When Al3P2As [P-4m2] is calculated with GFN1-xTB (tight binding), the lowest optical phonon at the zone centre (negative if imaginary) is 60.56 cm⁻¹.

We ran rVV10 on zirconium tin platinum sulfide (Zr2SnPtS8) [P3m1] and found that its lowest optical phonon at the zone centre (negative if imaginary) is 20.16 cm⁻¹.

When lanthanum lutetium silver sulfide (LaLu4AgS8) [R3m] is calculated with GGA-PBEsol, the lowest optical phonon at the zone centre (negative if imaginary) is 38.46 cm⁻¹, the mean electronic relative permittivity is 6.434 and the long-wavelength refractive index (mean over directions) is 2.536.

When Mg4SnSe2Te3 [R3m] is calculated with BEEF-vdW, the lowest optical phonon at the zone centre (negative if imaginary) is 44.04 cm⁻¹.

We ran MACE-MPA-0 (machine-learned potential) on Ga2AlBSb4 [P3m1] (biaxial ε∥ = +1%, (0001) plane) and found that its lowest optical phonon at the zone centre (negative if imaginary) is 39.30 cm⁻¹.

Experiment gives SiC (6H, P63mc) a thermal conductivity of 4.9 W/(cm K), or 490 W/(m K) (single crystal, in the basal plane, 300 K, n-type, N impurity 1e17 per cm3, longitudinal heat flow). Experiment gives unstrained SiC (4H, P63mc) a thermal conductivity of 345 W/(m K) (single crystal, along c, 300 K, semi-insulating). Experiment gives unstrained SiC (α, P63mc) a thermal conductivity of 500 W/(m K) (298 K). When 2H-SiC [P63mc] (-1.6% uniaxial strain along [1-100]) is calculated with r²SCAN, the lowest optical phonon at the zone centre (negative if imaginary) is 269.8 cm⁻¹, the mean lattice thermal conductivity at 300 K is 504.0 W/(m K), the lattice thermal conductivity across the c axis at 300 K is 533.6 W/(m K), the lattice thermal conductivity along the c axis at 300 K is 444.8 W/(m K) and the mean lattice thermal conductivity at 300 K with a single isotope of each element is 573.7 W/(m K).

When rubidium ruthenium oxide (Rb4RuO4) [C2/m] (strained +2.25% in shear between [100] and [010]) is calculated with HSE, the lowest optical phonon at the zone centre (negative if imaginary) is 71.20 cm⁻¹.

We ran HISS on Zr4Al [I4/m] and found that its lowest optical phonon at the zone centre (negative if imaginary) is 81.38 cm⁻¹.